Computed values

Within ωB97M-V//ωB97X-D3(BJ), gaseous HfOCl (name: chlorooxohafnium) is found to have a Hf 6s character of the added electron's orbital in the geometry-optimised anion of 68 %, a Hf 5d character of the added electron's orbital in the geometry-optimised anion of 17 %, a fraction of the excess-electron orbital not spanned by the occupied free-atom shells at the anion equilibrium geometry of 10 % and a root-mean-square orbital radius r_rms of the excess electron (relaxed anion) of 2.1 angstrom.